clean Si(100)-p(2×2) with buckled dimers, band of the Si-N stretch of N bonded to two C and Si (mixed with the motion of the slab's own bonds; one mode per cell) at the reacting site after the step Hf(NEtMe)4 → Hf(NEtMe)3* + NEtMe*, 1.2 nm² cell / rev-vdW-DF2 (remark: not checked against measurements; the product may have lower forms) / IR intensity per cell with the field normal to the surface 2.7 km/mol
amorphous mixed oxide of indium, gallium and zinc in the atomic proportions 3:1:2, O atom (bonded to 1 Ga and 3 Zn; 3.78 Å from the defect) at interstitial H (charge -1; as H on metal; nearest metals Zn at 1.7 Å, Ga at 1.8 Å, In at 2.6 Å, Ga at 3.2 Å and Zn at 3.2 Å) / LAK on r²SCAN geometries (remark: such values missed their lab check; a learned potential made the glass; usually not the lowest form at this charge) / electric quadrupole coupling constant C_Q of the O-17 nucleus -0.78 MHz
missing O atom with H added, near the boundary of amorphous HfO2 on amorphous InGa3Zn2O8, 0.7 Å into the amorphous InGa3Zn2O8 from interface 2 / HISS (remark: one site in one model; a lower structure may be missing; the passivant doesn't stay bonded at the defect; a nearby site is lower; a lower state of another sort isn't counted; includes a wider rearrangement of the stack; its depth differs with its charge; not checked against measurements) / ΔE_pass relative to H2 molecules, EF at mid-gap of a-InGa3Zn2O8 (negative = exothermic) -1.67 eV
amorphous Ga2O3, 16 O atoms (those within 4 Å of the defect) at an O vacancy holding two H (charge 0; as two H on metals; the missing O was bonded to 3 Ga; nearest metals Ga at 1.6 Å, Ga at 1.8 Å, Ga at 2.7 Å, Ga at 2.8 Å and Ga at 3.4 Å) / r2SCAN (remark: not checked against measurements; a learned potential made the glass) / average defect-induced change in the initial-state O 1s binding energy of the same atoms 0.04 eV